Calculated properties

Calculations on copper grain-boundary diffusion along the CSL Σ5 (310)[001] symmetric tilt boundary in face-centred cubic aluminum with r²SCAN (remark: this method missed its lab check) yield a segregation energy from its most stable site in bulk Al (negative if bound) of -0.44 eV.